DFT-PBEsol predicts that ZrSnSi2O8 (P2/c, #13) (2 + 2 superlattice) has a CBM effective mass of 0.53 m_0. vdW-DF2 gives ordered AgAl0.5Ga0.5O2 (P-3m1, #164) (3 + 3 superlattice) a CBM effective mass of 0.59 m_0. DFT-r2SCAN gives SrLaCuSTe2 (Cmcm) a CBM effective mass of 0.55 m_0. DFT-r2SCAN predicts that alpha-cristobalite germanium dioxide (P41212, #92) has a CBM effective mass of 0.44 m_0. DFT-r2SCAN predicts that Pb3SnSeSTe2 (Pm) (2 + 2 superlattice) (remark: doubtful) has a CBM effective mass of 0.17 m_0. DFT-HSE06 gives cubic LaAlO3 (Pm-3m) a CBM effective mass of 0.45 m_0. DFT-r2SCAN predicts that Y2CSe (R3m) has a CBM effective mass of 0.30 m_0. DFT (LDA) gives In2H2SeS (P1, #1) (1 + 1 superlattice) a CBM effective mass of 0.24 m_0.